crystal  case  method  remark  result
clean rutile GeO2(110) slab  ordered monolayer of the thiol C4H10S (R-SH → RS* + H*, R = butyl, H* on a surface anion)  rev-vdW-DF2  this kind of calculation missed its lab check; sensitive to the slab's thickness; at one density or more, not every molecule is bonded to the surface; at one density or more, protons moved, so the layer isn't quite the equation's product  packing density with the lowest energy per molecule (out of 2.8, 3.74 and 4.2) 2.80 molecules/nm²
clean TiC(100) surface  ordered monolayer of the amine C12H27N (R-NH2 → RNH2*, R = dodecyl)  r²SCAN+rVV10 on rev-vdW-DF2 geometries  this kind of calculation missed its lab check  packing density with the lowest energy per molecule (out of 3.57, 4.29 and 5.36) 3.57 molecules/nm²
clean Cu(100)  ordered monolayer of the phosphonic acid C12H24F3O3P (R-PO(OH)2 → RPO3H* + ½ H2, R = 12,12,12-trifluorododecyl)  optB88-vdW on rev-vdW-DF2 geometries  this kind of calculation missed its lab check  packing density with the lowest energy per molecule (out of 3.16, 3.94 and 4.51) 4.51 molecules/nm²
bare rutile SnO2(110)  ordered monolayer of the carboxylic acid C12H24O2 (R-COOH → RCOO* + H*, R = undecyl, H* on a surface anion)  BEEF-vdW on rev-vdW-DF2 geometries  this kind of calculation missed its lab check; sensitive to the slab's thickness; at one density or more, not every molecule is bonded to the surface; at one density or more, protons moved, so the layer isn't quite the equation's product  packing density with the lowest energy per molecule (out of 2.33, 3.11 and 4.66) 2.33 molecules/nm²
clean NiAl(110) surface  ordered monolayer of the sulfonic acid C4H10O3S (R-SO3H → RSO3* + ½ H2, R = butyl)  r²SCAN+rVV10 on rev-vdW-DF2 geometries  this kind of calculation missed its lab check  packing density with the lowest energy per molecule (out of 3.46 and 4.33) 3.46 molecules/nm²
clean Al(111)  ordered monolayer of the phosphonic acid C11H26NO3P (R-PO(OH)2 → RPO3H* + ½ H2, R = 11-aminoundecyl)  rev-vdW-DF2  this kind of calculation missed its lab check  packing density with the lowest energy per molecule (out of 3.63, 4.15 and 4.84) 3.63 molecules/nm²
clean Rh(111)  ordered monolayer of the carboxylic acid C5H10O2 (R-COOH → RCOO* + ½ H2, R = butyl)  BEEF-vdW on rev-vdW-DF2 geometries  this kind of calculation missed its lab check  packing density with the lowest energy per molecule (out of 4.02, 4.6 and 5.36) 4.02 molecules/nm²
bare Ni(111)  ordered monolayer of the thiol C6H6S (R-SH → RS* + ½ H2, R = phenyl)  rev-vdW-DF2  this kind of calculation missed its lab check; at one density or more, a ring has leant over, and binds through its carbons  packing density with the lowest energy per molecule (out of 3.21, 3.85 and 4.81) 3.21 molecules/nm²
bare α-Al2O3(1-102)  ordered monolayer of the sulfonic acid C8H18O3S (R-SO3H → RSO3* + H*, R = octyl, H* on a surface anion)  optB88-vdW on rev-vdW-DF2 geometries  this kind of calculation missed its lab check  packing density with the lowest energy per molecule (out of 2.74 and 4.11) 4.11 molecules/nm²
bare tetragonal SrTiO3(001), SrO-ended  ordered monolayer of the thiol C10H5F17S (R-SH → RS* + H*, R = 1H,1H,2H,2H-perfluorodecyl, H* on a surface anion)  r²SCAN+rVV10 on rev-vdW-DF2 geometries  this kind of calculation missed its lab check  packing density with the lowest energy per molecule (out of 1.65, 2.2 and 3.3) 1.65 molecules/nm²
uncoated wurtzite-phase ZnO (10-10)  ordered monolayer of the phosphonic acid C12H24F3O3P (R-PO(OH)2 → RPO3H* + H*, R = 12,12,12-trifluorododecyl, H* on a surface anion)  optB88-vdW on rev-vdW-DF2 geometries  this kind of calculation missed its lab check; at one density or more, protons moved, so the layer isn't quite the equation's product  packing density with the lowest energy per molecule (out of 2.39, 2.98 and 3.98) 2.98 molecules/nm²
bare anatase TiO2(101)  ordered monolayer of the thiol C6H5F9S (R-SH → RS* + H*, R = 1H,1H,2H,2H-perfluorohexyl, H* on a surface anion)  BEEF-vdW on rev-vdW-DF2 geometries  this kind of calculation missed its lab check; at one density or more, protons moved, so the layer isn't quite the equation's product  packing density with the lowest energy per molecule (out of 2.07, 2.58 and 3.45) 2.58 molecules/nm²
clean Nb(110)  ordered monolayer of the phosphonic acid C6H7O3P (R-PO(OH)2 → RPO3H* + ½ H2, R = phenyl)  rev-vdW-DF2  this kind of calculation missed its lab check; at one density or more, a packing that reacted further is lower, so the layer may not last; at one density or more, a ring has leant over, and binds through its carbons; at one density or more, a proton has passed between the heads, so the equation gives their average form  packing density with the lowest energy per molecule (out of 3.72, 4.34 and 5.21) 3.72 molecules/nm²
clean Co(0001)  ordered monolayer of the carboxylic acid C7HF5O2 (R-COOH → RCOO* + ½ H2, R = pentafluorophenyl)  optB88-vdW on rev-vdW-DF2 geometries  this kind of calculation missed its lab check  packing density with the lowest energy per molecule (out of 2.72, 3.17 and 3.81) 3.81 molecules/nm²
clean ZrN(100) surface  ordered monolayer of the thiol C8H18S (R-SH → RS* + ½ H2, R = octyl)  rev-vdW-DF2  this kind of calculation missed its lab check  packing density with the lowest energy per molecule (out of 3.18, 3.82 and 4.77) 3.82 molecules/nm²